First-principles data

formula; symmetry; method; remark; formation energy referenced to the R-3m phases of Mo2Cr3Fe and Mo2Mn3Fe [meV atom⁻¹]
intermetallic Mo4Mn5CrFe2; C2/m, monoclinic; GGA-PBEsol; doubtful: the cell and its end members may not have kept one structure; -6.643